First-principles data

formula; symmetry; system; functional; result
CeSrI4; C2/c, No. 15; (110) surface, top layer SrI, then I; r2SCAN; "change in distance of the outermost I atoms from the slab midplane on relaxation 0.06 Å; change in distance of the outermost Sr atoms from the slab midplane on relaxation -0.61 Å"
Nb3LaO9; P2_1/m, No. 11; (10-1) surface, top layer 2 O, then La and O; r2SCAN; change in distance of the outermost O atoms from the slab midplane on relaxation -0.04 Å
HgCu2CaBa2O6 (Hg1212); -; (101) surface, top layer CuO, then Ba; r2SCAN; "change in distance of the outermost O atoms from the slab midplane on relaxation 0.12 Å; change in distance of the outermost Cu atoms from the slab midplane on relaxation -0.03 Å"
Nb11Ta; Immm, No. 71; (011) surface, top layer a half-occupied layer of Nb, then Nb, Nb, Nb, Nb, Nb and Ta; r2SCAN; change in distance of the outermost Nb atoms from the slab midplane on relaxation -0.40 Å
TlPr2; Pmmn, No. 59; (010) surface, top layer Pr, then Pr2Tl2; r2SCAN; change in distance of the outermost Pr atoms from the slab midplane on relaxation -0.09 Å
Ga2GeSe; I-42d, No. 122; (001) surface, top layer a half-occupied layer of Ga, then GeSe; r2SCAN; change in distance of the outermost Ga atoms from the slab midplane on relaxation -1.19 Å
ZrMo2O8; C2/m; (001) surface, ending in O over Mo; r2SCAN+rVV10; change in distance of the outermost O atoms from the slab midplane on relaxation -0.03 Å
CrCs2Cl4; I4/mmm, No. 139; (001) surface, top layer CsCl, then CrCl2; r2SCAN+rVV10; "change in distance of the outermost Cs atoms from the slab midplane on relaxation -0.03 Å; change in distance of the outermost Cl atoms from the slab midplane on relaxation 0.00 Å"